DFT results

Q: What does r2SCAN meta-GGA give for Ag3 Sr1 Zn2 (Cmcm, No. 63)?
A: The 4d-projected electron count per Ag site in the occupied bands is 9.9, the centre of gravity of the occupied Ag 4d states with respect to the Fermi energy is -5.14 eV, the 3d-projected electron count per Zn site in the occupied bands is 10 and the centre of gravity of the occupied Zn 3d states with respect to the Fermi energy is -7.56 eV.